We ran HISS on vacant O site near the boundary between non-crystalline HfO2 and non-crystalline InGaZnO4 (d = 5.2 Å from interface 2 into a-InGaZnO4, first shell 1 Ga / 2 In) (remark: one site in one model; one charge is only metastable; the glass itself may hold the carrier; includes a wider rearrangement of the stack; not converged with the cell's size; a lower structure may be missing; the same calculation in HSE06 missed its lab check) and found that its thermodynamic charge-state transition energy (+2/+1) measured from the valence band top of amorphous InGaZnO4 is 4.31 eV.
We ran r²SCAN on oxygen vacancy with incorporated sulfur near the interface of amorphous SiO2 on amorphous InGaZnO4, model 2 (1.3 Å from interface 2 on the amorphous InGaZnO4 side) (remark: one site in one model; a metastable level in HSE06; the glass itself may hold the carrier; includes a wider rearrangement of the stack; its depth differs with its charge; the same calculation in HSE06 missed its lab check) and found that its thermodynamic charge-state transition energy (+3/+2) measured from the valence band top of amorphous InGaZnO4 is 0.34 eV.
We ran HSE on S-decorated O vacancy near the interface of amorphous Al2O3 on amorphous InGaZnO4 (1.2 Å from interface 1 on the amorphous Al2O3 side) (remark: one site in one model; this method missed its lab check) and found that its thermodynamic charge-state transition energy (+2/0) measured from the valence band top of amorphous InGaZnO4 is 1.18 eV.